Simulation summary

Ru(0001) with a quarter monolayer of atomic oxygen adsorbed at hcp hollows in a (2×2) arrangement, C atom (bonded to 3 H and O; one of 3 alike) of intact adsorbed Si(nPr)(OMe)3, adsorbed at a surface density of 0.57 × 10¹⁴ per cm² by r2SCAN on r2SCAN+rVV10 geometries → ground-state partial charge on C from Bader analysis 0.39 e, Bader atomic charge q(C) in the core-hole final state, hole charge counted -0.66 e, adsorbate Bader electron gain in the core-hole state (overstates charge transfer) 0.33, spread of the C 1s initial-state shifts across like atoms (highest minus lowest) 0.41 eV
adsorbate-free hexagonal La2O3(0001), C atom (bonded to 3 H and Si; one of 3 alike) of intact adsorbed SiMe3Cl, adsorbed at a surface density of 0.83 × 10¹⁴ per cm² by r2SCAN on r2SCAN+rVV10 geometries (remark: at best metastable, as a reacted form is lower) → ground-state partial charge on C from Bader analysis -0.72 e, spread of the C 1s initial-state shifts across like atoms (highest minus lowest) 0.11 eV
bare (10-10) face of AlN, C atom (in C2H6N; bonded to 3 H and N; C-N 1.46 Å) of reacted Sn(NMe2)4 (split into C4H12N2Sn (on Al and N), C2H6N (on Al and N) and C2H6N (on Al)), adsorbed at a surface density of 0.59 × 10¹⁴ per cm² by r2SCAN on r2SCAN+rVV10 geometries (remark: other products may be lower) → ground-state partial charge on C from Bader analysis 0.39 e, Bader atomic charge q(C) in the core-hole final state, hole charge counted -0.76 e, adsorbate Bader electron gain in the core-hole state (overstates charge transfer) 0.14
bare monoclinic HfO2(001), C atom (in C4F4; bonded to F and C, and to O of the surface) of reacted hexafluorobutadiene (split into C4F4 (on Hf and O) and 2 × F (on Hf)), coverage 0.95 per nm² by r2SCAN on r2SCAN+rVV10 geometries (remark: the surface is metastable, as it has a lower form; other products may be lower) → ground-state partial charge on C from Bader analysis 1.56 e
TiAlN2 (I41/amd, #141), carbon trapped by the aluminum vacancy, C coordinated to 1 N, host N in off-lattice positions by DFT-r2SCAN → net Bader charge of carbon -0.24 e, V_Bader(C) 8.6 Å³
hydroxylated monoclinic ZrO2(-111), with 4.5 bridging OH per nm², C atom (bonded to 3 H and N; one of 4 alike) of intact adsorbed Hf(NEtMe)4, coverage 0.75 per nm² by r2SCAN on r2SCAN+rVV10 geometries (remark: at best metastable, as a reacted form is lower; a bond of the surface opens) → ground-state partial charge on C from Bader analysis 0.35 e, Bader atomic charge q(C) in the core-hole final state, hole charge counted -0.80 e, adsorbate Bader electron gain in the core-hole state (overstates charge transfer) 0.14, spread of the C 1s initial-state shifts across like atoms (highest minus lowest) 0.33 eV
bare cubic TaN(100), distorted, C atom (in C3H9Si; bonded to 3 H and Si; one of 3 alike) of reacted SiMe3(OMe) (split into C3H9Si (on N) and CH3O (on Ta)), coverage 0.65 per nm² by r2SCAN on r2SCAN+rVV10 geometries (remark: the thin slab distorts; the surface is metastable, as it has a lower form; other products may be lower) → ground-state partial charge on C from Bader analysis -0.73 e, Bader atomic charge q(C) in the core-hole final state, hole charge counted -1.44 e, adsorbate Bader electron gain in the core-hole state (overstates charge transfer) 0.42, spread of the C 1s initial-state shifts across like atoms (highest minus lowest) 0.23 eV
(0001)-oriented wurtzite-phase ZnO, surface-hydroxylated to 5.6 bridging OH groups/nm², C atom (in C6H16NSi; bonded to 3 H and C; one of 4 alike) of reacted SiH3(NiPr2) (split into C6H16NSi (on O) and H (on Zn)), adsorbed at a surface density of 0.92 × 10¹⁴ per cm² by r2SCAN on r2SCAN+rVV10 geometries (remark: the slab has an unscreened polarization field; other products may be lower) → ground-state partial charge on C from Bader analysis 0.02 e, Bader atomic charge q(C) in the core-hole final state, hole charge counted -1.09 e, adsorbate Bader electron gain in the core-hole state (overstates charge transfer) 0.10, spread of the C 1s initial-state shifts across like atoms (highest minus lowest) 0.30 eV
diniobium nitride (P-31m, #162), migration of the C interstitial, C replacing N by kick-out at equilibrium, rate-limiting saddle for (001) in-plane diffusion, C first shell 6 Nb by DFT-r2SCAN → net Bader charge of carbon -1.54 e, V_Bader(C) 11.3 Å³
bare Cu(100) slab, C atom (in C6H18N3Ti; bonded to 3 H and N; one of 6 alike) of the adsorbed product of the step Ti(NMe2)4 → Ti(NMe2)3* + NMe2*, adsorbed at a surface density of 0.99 × 10¹⁴ per cm² by r2SCAN on r2SCAN+rVV10 geometries (remark: the product may have lower forms) → ground-state partial charge on C from Bader analysis 0.42 e, spread of the C 1s initial-state shifts across like atoms (highest minus lowest) 0.23 eV
rutile SnO2(110) hydroxylated to 4.7 terminal OH and 4.7 bridging OH per nm², C atom (in C2H8NOSn; bonded to 3 H and N; one of 2 alike) of the adsorbed product of the step (O)2Sn(NMe2)2* + H2O → (O)2Sn(NMe2)(OH)* + HNMe2 (earlier: Sn(NMe2)4 binds at O-H and loses NMe2 as HNMe2, then the grafted group loses NMe2 as HNMe2 to another O-H), adsorbed at a surface density of 0.78 × 10¹⁴ per cm² by r2SCAN on r2SCAN+rVV10 geometries (remark: one NMe2 had taken a further hydrogen beforehand, which the equation doesn't show; the product may have lower forms) → ground-state partial charge on C from Bader analysis 0.31 e, Bader atomic charge q(C) in the core-hole final state, hole charge counted -0.78 e, adsorbate Bader electron gain in the core-hole state (overstates charge transfer) 0.15, spread of the C 1s initial-state shifts across like atoms (highest minus lowest) 0.32 eV
zirconium (P63/mmc, #194), migration of the C interstitial, highest saddle point for diffusion in the (001) plane, C coordinated by 6 Zr by DFT-r2SCAN → net Bader charge of carbon -2.06 e, V_Bader(C) 14.9 Å³
OH-terminated anatase TiO2(001) (4.7 terminal OH nm⁻²), C atom (in C11H18OTi; bonded to 3 H and C; one of 5 alike) of the adsorbed product of the step O-H* + O-Ti(C5Me5)(OMe)2* → (O)2Ti(C5Me5)(OMe)* + MeOH (earlier: Ti(C5Me5)(OMe)3 binds at O-H and loses OMe as MeOH), adsorbed at a surface density of 0.78 × 10¹⁴ per cm² by r2SCAN on r2SCAN+rVV10 geometries (remark: the real surface's full reconstruction is left out; the product may have lower forms) → ground-state partial charge on C from Bader analysis 0.00 e, Bader atomic charge q(C) in the core-hole final state, hole charge counted -1.14 e, adsorbate Bader electron gain in the core-hole state (overstates charge transfer) 0.12, spread of the C 1s initial-state shifts across like atoms (highest minus lowest) 0.55 eV
α-cristobalite SiO2(101) with 4.9 single silanols per nm², C atom (in C4H12NO3Si; bonded to 2 H, N and C) of the adsorbed product of the step O-SiH2(NEt2)* + O3 → O-SiH2(NEtCHMe-OOOH)* (earlier: SiH2(NEt2)2 binds at O-H and loses NEt2 as HNEt2), coverage 0.61 per nm² by r2SCAN on r2SCAN+rVV10 geometries (remark: the product may have lower forms) → ground-state partial charge on C from Bader analysis 0.35 e, Bader atomic charge q(C) in the core-hole final state, hole charge counted -0.74 e, adsorbate Bader electron gain in the core-hole state (overstates charge transfer) 0.06
4H-silicon carbide, Be–F defect pair (BeSi–FC), 4H polytype, -1 charge state, at the C site with 4 Si neighbors at 1.89 Å and the Si site with 4 C neighbors at 1.89–1.90 Å by DFT-r2SCAN → average Bader charge of 2 C atoms 3.1 Å from the defect center -2.75 e, average Bader charge of 2 Si atoms 3.5 Å from the defect center 2.73 e, average Bader charge of 2 Si atoms 3.7 Å from the defect center 2.73 e
hydroxylated alpha-phase Al2O3 (0001) with 15.3 × 10¹⁴ bridging OH groups per cm², C atom (in a molecule with no bond to the surface; bonded to H and 2 C; one of 3 alike) of intact adsorbed Ir(acac)3, adsorbed at a surface density of 0.73 × 10¹⁴ per cm² by r2SCAN on r2SCAN+rVV10 geometries → ground-state partial charge on C from Bader analysis -0.01 e, Bader atomic charge q(C) in the core-hole final state, hole charge counted -1.27 e, adsorbate Bader electron gain in the core-hole state (overstates charge transfer) 0.05
Si(100)-(2×1), with one F on each dimer atom, C atom (bonded to 3 H and N; one of 10 alike) of intact adsorbed Ta(NMe2)5, coverage 0.85 per nm² by r2SCAN on r2SCAN+rVV10 geometries (remark: at best metastable, as a reacted form is lower) → ground-state partial charge on C from Bader analysis 0.42 e, Bader atomic charge q(C) in the core-hole final state, hole charge counted -0.76 e, adsorbate Bader electron gain in the core-hole state (overstates charge transfer) 0.12, spread of the C 1s initial-state shifts across like atoms (highest minus lowest) 0.79 eV
β-Si3N4(0001) with 6.0 NH2 and 6.0 NH per nm², C atom (in C8H21N3Ta; bonded to N and 3 C) of the adsorbed product of the step N-Ta(NtBu)(NEt2)2* + NH3 → N-Ta(NtBu)(NH2)(NEt2)* + HNEt2 (earlier: Ta(NtBu)(NEt2)3 binds at N-H and loses NEt2 as HNEt2), coverage 0.67 per nm² by r2SCAN on r2SCAN+rVV10 geometries (remark: the product may have lower forms) → ground-state partial charge on C from Bader analysis 0.49 e, Bader atomic charge q(C) in the core-hole final state, hole charge counted -0.65 e, adsorbate Bader electron gain in the core-hole state (overstates charge transfer) 0.12
bare, unpassivated (001) surface of the C54 polymorph of TiSi2, C atom (bonded to N and 3 C; one of 2 alike) of intact adsorbed SiH2(NHtBu)2, adsorbed at a surface density of 0.64 × 10¹⁴ per cm² by r2SCAN on r2SCAN+rVV10 geometries (remark: the thin slab distorts; the surface is metastable, as it has a lower form; at best metastable, as a reacted form is lower; the hole is probably overscreened in this small cell) → Bader atomic charge q(C) in the core-hole final state, hole charge counted -0.65 e, adsorbate Bader electron gain in the core-hole state (overstates charge transfer) 0.49
bare (10-10) face of GaN, C atom (in C6H16NSi; bonded to 3 H and C; C-C 1.54 Å; one of 3 alike) of reacted SiH3(NiPr2) (split into C6H16NSi (on Ga and N) and H (on Ga)), adsorbed at a surface density of 1.01 × 10¹⁴ per cm² by r2SCAN on r2SCAN+rVV10 geometries (remark: other products may be lower) → ground-state partial charge on C from Bader analysis -0.01 e, Bader atomic charge q(C) in the core-hole final state, hole charge counted -1.10 e, adsorbate Bader electron gain in the core-hole state (overstates charge transfer) 0.18, spread of the C 1s initial-state shifts across like atoms (highest minus lowest) 0.09 eV
bare W(110) slab, C atom (bonded to H, 2 C and Ru; C-C 1.44 to 1.47 Å, C-Ru 2.24 Å) of intact adsorbed (benzene)(1,3-cyclohexadiene)ruthenium, adsorbed at a surface density of 0.88 × 10¹⁴ per cm² by r2SCAN on r2SCAN+rVV10 geometries (remark: partly dissociated, with a bond stretched by over 18%) → ground-state partial charge on C from Bader analysis -0.20 e, Bader atomic charge q(C) in the core-hole final state, hole charge counted -1.21 e, adsorbate Bader electron gain in the core-hole state (overstates charge transfer) 0.84
clean diamond(100) in the symmetric-dimer (2×1) structure, surface C atom (bonded to 3 C, and to O of the adsorbate; 0.1 Å above the adsorbate-free surface's top heavy atom) beside reacted MeOH (split into CH3O (on C) and H (on C)), adsorbed at a surface density of 0.99 × 10¹⁴ per cm² by r2SCAN on r2SCAN+rVV10 geometries (remark: other products may be lower) → ground-state partial charge on C from Bader analysis 0.60 e, Bader atomic charge q(C) in the core-hole final state, hole charge counted -0.41 e
bare Pt(111) slab, C atom (bonded to 3 H and O) of intact adsorbed MeOH, adsorbed at a surface density of 0.94 × 10¹⁴ per cm² by r2SCAN on r2SCAN+rVV10 geometries → ground-state partial charge on C from Bader analysis 0.41 e, Bader atomic charge q(C) in the core-hole final state, hole charge counted -0.64 e, adsorbate Bader electron gain in the core-hole state (overstates charge transfer) 0.34